Computed values

Compound; Case; Method; Remark; Result
interfacial N impurity on an carbon lattice site, TiC(111) on 4H-SiC(000-1); 3.05 x 10^14 cm^-2; DFT (r2SCAN); "a lone dopant may differ; an idealized interface; this method failed its lab check on Si and Ge"; "ΔE_seg from 4H-SiC -1.92 eV; E_seg (relative to bulk TiC) 0.58 eV; E_seg(from bulk 4H-SiC) − E_seg(from bulk TiC) -2.50 eV; Schottky barrier height change for electrons relative to the clean interface 0.03 eV"
substitutional Se on the Ge site at the TiGe2(010)/Ge(001) interface; 1.24 x 10^14 cm^-2; hybrid DFT (HSE06); "the contact is strongly strained; the reference site may not be converged; an idealized interface; the same calculation in r2SCAN failed its lab check"; "segregation energy relative to bulk germanium -2.76 eV; E_seg (relative to bulk TiGe2) -0.92 eV; energy to move the dopant from the germanium interior to the TiGe2 interior -1.83 eV"
interfacial B impurity on an silicon lattice site, TiN(111) on 4H-SiC(0001); 3.05 x 10^14 cm^-2; DFT (r2SCAN); "the reference site may not be converged; an idealized interface; this method failed its lab check on Si and Ge"; ΔE_seg from 4H-SiC -0.42 eV
In0.5Al0.5As/In0.5Ga0.5As(001) heterostructure with an interfacial As atom replaced by C; 1.44 x 10^14 cm^-2; DFT (r2SCAN); -; "E_seg (relative to bulk In0.5Ga0.5As) -0.20 eV; E_seg (relative to bulk In0.5Al0.5As) -0.06 eV; site-energy difference ΔE (In0.5Al0.5As interior − In0.5Ga0.5As interior) -0.15 eV"